Computed values

With r2SCAN ΔSCF, we obtain for Ti on Hf's site next to interstitial Li in monoclinic HfO2 in P21/c (charge +1, atom: Li with 5 O at 1.84 to 2.13 Å, 1 Ti at 2.37 Å and 2 Hf at 2.65 to 2.84 Å, part of the defect) (remark: such values missed their lab check, which had only other elements) a ΔE_B(Li 1s) relative to Li_Hf (q = -3) of 0.98 eV, an initial-state term of ΔE_B(Li 1s) (reference: Li on the Hf site, defect charge -3) of 1.66 eV and a final-state screening term in ΔE_B(Li 1s) relative to Li_Hf(q = -3) of -0.68 eV.
With r2SCAN ΔSCF, we obtain for Al on Si's site next to interstitial Li in alpha-quartz SiO2 in P3221 (charge 0, atom: Li with 4 O at 1.91 to 2.00 Å, 1 Al at 2.60 Å and 1 Si at 2.61 Å, part of the defect) (remark: such values missed their lab check, which had only other elements) a ΔE_B(Li 1s) relative to Li_i (q = +1) of -1.49 eV, an initial-state term of ΔE_B(Li 1s) (reference: interstitial Li, defect charge +1) of -1.45 eV and a final-state contribution to the Li 1s core-level shift relative to interstitial Li in charge state +1 of -0.04 eV.